monoclinic BaSeP2O8 in C2/m was studied in SG4 (remark: doubtful), where its reciprocal of the direction-averaged inverse hole effective mass equals 2.581 m0.

rhombohedral CsKO8BrCl in R3m was studied in HSE06 (remark: doubtful: two programs disagree under PBEsol), where its average distance between Br and its 4 nearest neighbours equals 1.615 Å.

Within SOGGA, a sheet of FeNb2S6 in C2/m (1 layer) is found to have a density of states within about 0.2 eV of the Fermi energy of 0.366 states/eV per atom, a spin polarization near E_F of -54.85 % and a largest local spin magnetic moment μ_spin of 2.223 μB.

triclinic ZnCdAs2O7 in P1 was studied in r²SCAN, where its reciprocal of the direction-averaged inverse hole effective mass equals 1.800 m0.

Ta3MoRu10Co2 in I4/mmm was studied in SevenNet-0 (machine-learned potential), where its Hill-averaged shear modulus G_H equals 36.90 GPa, its Young's modulus (Voigt–Reuss–Hill average) equals 105.7 GPa, its maximum phonon frequency at Γ (simulation cell) equals 207.8 cm-1, its E_mix (ref. Ta2Ru5Co and Mo2Ru5Co, both P4/mmm) equals 18.41 meV per atom, its VRH Poisson's ratio equals 0.433 and its isotropic aggregate V_P equals 4.950 km s⁻¹.

Within GGA-PBEsol, the cubic YAgCuIn (110) surface in F-43m (9.5 Å thick film) is found to have a WF of 3.76 eV.

S(Si) in C40 CrSi2 in P6_222 (1 of 18 replaced) was studied in LDA (remark: doubtful: it includes the strain energy of another functional's geometry), where its substitutional energy equals 2.09 eV.

RhNiP in P4/nmm was studied in LDA, where its computed band gap equals 0.00 eV.

Neutral Co(Li) in trigonal Na2LiCoH6 in P-3m1 (supercell of 60 atoms) was studied in r²SCAN, where its net magnetic moment of the simulation cell (spin only) equals 2 μB and its largest local spin magnetic moment μ_spin equals 1.599 μB.

tetragonal Co4Ga in I4/m was studied in r²SCAN, where its density of states within about 0.4 eV of the Fermi energy equals 0.728 states/eV per atom, its spin polarization near E_F equals -58.40 % and its largest local spin magnetic moment μ_spin equals 1.776 μB.

Within r2SCAN+D3(BJ), orthorhombic H2I3 in Fdd2 (remark: doubtful) is found to have a density of states within about 0.4 eV of the Fermi energy of 0.422 states/eV per atom.

The (100) surface of SrCuRhSb2 in P4/nmm (9.1 Å film) was studied in GGA-PBEsol, where its WF equals 4.01 eV.

Within MACE-MPA-0 (machine-learned potential), neutral V(B) in monoclinic Hf3BSe3 in P2_1/m (relative to the pure elements, supercell of 28 atoms) is found to have a formation energy of 2.44 eV.

Mg3Ir2CdSi2 in Cm was studied in optPBE-vdW, where its density of states within about 0.4 eV of the Fermi energy equals 0.221 states/eV per atom.

Within SG4, Cs2InBr3Cl2 in Cm is found to have an effective mass of electrons of 0.59 m0.

A sheet of orthorhombic Sn2ZnO3 in Pmn2_1 (1 monolayer) was studied in rVV10, where its conduction band minimum below the vacuum level equals 3.31 eV.

the tetragonal Zr2Ni2GeSb (110) surface in I-42d (8.4 Å thick film) was studied in HISS, where its WF equals 4.18 eV.

Within vdW-DF2, Sn(Ta) in monoclinic GdTaO4 in P2/c (1 of 4 replaced) (remark: doubtful: it includes the strain energy of another functional's geometry) is found to have a substitutional energy of 7.45 eV.

Within LDA, a sheet of trigonal CdI2 in P-3m1 (thickness of 4 layers) is found to have an energy of cleavage of 0.12 J m-2.

Within GGA-PBEsol, the (110) surface of La4YAu5 in P4/mmm (5.2 Å film) is found to have a WF of 2.87 eV.

Hf(V) in tetragonal V4Cr3Ir in P4/mmm (1 of 16 replaced) was studied in PET-OMAD-S (machine-learned potential), where its substitutional energy equals 0.92 eV.

Within HSE06, hexagonal NiPdSi in P-62m is found to have a density of states within about 0.4 eV of the Fermi energy of 0.184 states/eV per atom, a Hill-averaged shear modulus G_H of 45.67 GPa, an elastic stiffness c11 of 262.6 GPa, an elastic stiffness c12 of 212.9 GPa, an elastic stiffness c13 of 174.6 GPa and an elastic stiffness c33 of 184.1 GPa.

Within TM, Cs(Ba) in orthorhombic perovskite BaTiO3 (1 of 8 replaced) (remark: doubtful) is found to have a net magnetic moment of the simulation cell (spin only) of 0.330 μB and a largest local spin magnetic moment μ_spin of 0.021 μB.

the tetragonal Cs2PbF2Cl2 (100) surface in I4/mmm (4.9 Å thick film) was studied in N12-SX, where its computed lowest direct band-gap energy E_dir equals 5.287 eV.